Calculated properties

crystal	case	functional	remark	net Rh growth per cycle (300 °C) [atoms/nm²]	net Rh growth per cycle (400 °C) [atoms/nm²]
thermal Rh ALD on Rh(100) using Rh(EtCp)(chd) and O₂	doses: 10 Pa for 2 s then 100 Pa for 10 s, with 5 s purges, chd: 1,3-cyclohexadiene	a mean-field microkinetic model on r2SCAN+rVV10//rev-vdW-DF2 (worse than guessing on published processes)	this model missed its lab check; the model has no sink for the precursor's carbon, so any that stays limits growth; saturation is unsure, as dense layers rebuild the surface; self-limited growth	2.7	2.4